First-principles data

Ru (space group P63/mmc), atomic hydrogen adsorbed on the (0001) surface, dense-packed B step with triangular microfacets, non-reconstructed (01-19) vicinal with an A-B-A-B step sequence and 10.5 Å mean step spacing, hcp-site H* at the step, bound to 1 Ru_edge and 2 Ru_terrace, one every 8.1 Å of step / GGA-PBEsol (remark: not checked against measurements; on a coarse k-mesh; may be a saddle) / energy relative to the most stable step site 0.19 eV